Simulation summary

Hg2 Mo1 O4 (P2/c) by r2SCAN+rVV10 => shear modulus 23 GPa, Young's modulus 63 GPa
Ni3Pt3Rh4Ir2O18 (Pbam) by r2SCAN+U => net magnetic moment 0.06 μB per atom
Li2 Pd1 (R-3m) by rev-vdW-DF2 => density 4.34 g/cm³, energy above competing phases 98 meV/atom, states at Fermi level 0.32 per eV per atom
O4 Sb1 Sc1(010) (Pnc2) by r2SCAN meta-GGA => surface energy 1.83 J/m²
β-Ga2O3 (C2/m) by HSE06 hybrid DFT => calculated band gap 4.18 eV [experiment: band gap 4.85 eV (β, approximate)]
Cu3 O8 Y3 (P63), temperature: 300 by Boltzmann equation in PET-OMat, on a structure that the potential relaxed and DFT didn't => mean lattice thermal conductivity at 300 K by the Boltzmann equation in a learned potential 3.32 W/(m K), lattice thermal conductivity in its best direction at 300 K by the Boltzmann equation in a learned potential 3.85 W/(m K), lattice thermal conductivity in its worst direction at 300 K by the Boltzmann equation in a learned potential 3.06 W/(m K), ratio of the best direction's lattice thermal conductivity to the worst's at 300 K by the Boltzmann equation in a learned potential 1.26, mean lattice thermal conductivity with one isotope of each element at 300 K by the Boltzmann equation in a learned potential 3.34 W/(m K), mean width of the phonons, as a share of their frequency, at 300 K by the Boltzmann equation in a learned potential 3.60 %
Ga1 I2 Si1 Y2 (P3m1) by r2SCAN meta-GGA => net magnetic moment 0.00 μB per atom
Na1 Nb1 O3 (Cmc21) by r2SCANh => calculated band gap 4.12 eV [experiment: Na1 Nb1 O3 (orthorhombic perovskite, Pbcm): band gap 3.45 eV]
Bi2 S2 Te1 (Pnma) by Meep, on r2SCAN with the gap of HSE06 => wire-grid extinction ratio at 365 nm 55.2 dB, wire-grid transmittance at 365 nm 59 %
Ca1 Hg1 O4 (P21/c) by HSE06 hybrid DFT => calculated least direct gap 2.45 eV, density 6.25 g/cm³, energy above competing phases 286 meV/atom
Ir2 S3 Si1 (P21) by HSE06 hybrid DFT => calculated band gap 0.37 eV
Bi1 Ga1 Sn2 (I-42d) by r2SCAN+rVV10 => volume 33.4 Å³ per atom